PET-OMAD, anharmonic (SCPH) (on a structure that the potential relaxed and DFT didn't) gives TlInCl2 (thallium indium chloride) in Fm-3m (temperature: 300) a lowest static phonon frequency in the supercell at room temperature (SCPH, machine-learned potential) of 6 cm-1, a SCPH static frequency of the lowest cell-doubling phonon at room temperature with an MLIP of 6 cm-1, a static frequency of the lowest Γ-point optical phonon, if polar, at room temperature from SCPH with a machine-learned potential of 41 cm-1, a SCPH anharmonicity score at room temperature computed with a machine-learned interatomic potential of 0.60 and a vibrational free energy at room temperature from SCPH with a machine-learned potential of -97.7 meV atom⁻¹.

PET-OMAD, anharmonic (SCPH), on a structure that the potential relaxed and DFT didn't predicts that LiRh6SiB3 in P-6m2 (temperature: 300) has a lowest static phonon frequency in the supercell at room temperature (SCPH, machine-learned potential) of 50 cm-1, a SCPH static frequency of the lowest cell-doubling phonon at room temperature with an MLIP of 50 cm-1, a SCPH anharmonicity score at room temperature computed with a machine-learned interatomic potential of 0.28, a vibrational free energy at room temperature from SCPH with a machine-learned potential of 17.4 meV atom⁻¹ and a temperature above which the structure is dynamically stable by SCPH with a machine-learning interatomic potential of 0.0 K.

PET-OMAD, anharmonic (SCPH) (on a structure that the potential relaxed and DFT didn't) predicts that TlBiF4 (thallium bismuth fluoride) in P4/mmm (temperature: 300) has a lowest static phonon frequency in the supercell at room temperature (SCPH, machine-learned potential) of -16 cm-1, a SCPH static frequency of the lowest cell-doubling phonon at room temperature with an MLIP of -16 cm-1, a static frequency of the lowest Γ-point optical phonon, if polar, at room temperature from SCPH with a machine-learned potential of 43 cm-1 and a SCPH anharmonicity score at room temperature computed with a machine-learned interatomic potential of 0.45.

PET-OMAD, anharmonic (SCPH) (on a structure that the potential relaxed and DFT didn't) gives LiZn4P3 (lithium zinc phosphide) in R-3m (temperature: 300) a lowest static phonon frequency in the supercell at room temperature (SCPH, machine-learned potential) of -36 cm-1, a SCPH static frequency of the lowest cell-doubling phonon at room temperature with an MLIP of -24 cm-1, a static frequency of the lowest Γ-point optical phonon, if polar, at room temperature from SCPH with a machine-learned potential of -36 cm-1, a SCPH anharmonicity score at room temperature computed with a machine-learned interatomic potential of 0.40 and a temperature above which the structure is dynamically stable by SCPH with a machine-learning interatomic potential of 930 K.

PET-OMAD, anharmonic (SCPH) (on a structure that the potential relaxed and DFT didn't) gives CsI (cesium iodide) in Fm-3m (temperature: 300) a lowest static phonon frequency in the supercell at room temperature (SCPH, machine-learned potential) of 11 cm-1, a SCPH static frequency of the lowest cell-doubling phonon at room temperature with an MLIP of 18 cm-1, a static frequency of the lowest Γ-point optical phonon, if polar, at room temperature from SCPH with a machine-learned potential of 52 cm-1, a SCPH anharmonicity score at room temperature computed with a machine-learned interatomic potential of 0.47, a vibrational free energy at room temperature from SCPH with a machine-learned potential of -122.9 meV atom⁻¹ and a temperature above which the structure is dynamically stable by SCPH with a machine-learning interatomic potential of 0.0 K.

PET-OMAD, anharmonic (SCPH) (on a structure that the potential relaxed and DFT didn't) gives CsScO2 (cesium scandium oxide) in Fd-3m (temperature: 300) a lowest static phonon frequency in the supercell at room temperature (SCPH, machine-learned potential) of -79 cm-1, a SCPH static frequency of the lowest cell-doubling phonon at room temperature with an MLIP of -78 cm-1 and a SCPH anharmonicity score at room temperature computed with a machine-learned interatomic potential of 0.59.